DFT results

WC gives Ta2MnRu3 (#123) a mean atomic volume of 14.9 A^3/atom.
GGA-PBEsol gives NbMo (#221) (-3% strain along the [110] axis, no transverse cell relaxation) (remark: doubtful: differences from other cells or methods may come from unequal k-meshes, smearings or other settings) a lowest optical-branch frequency at the BZ center (negative for an imaginary mode) of 263.6 cm-1.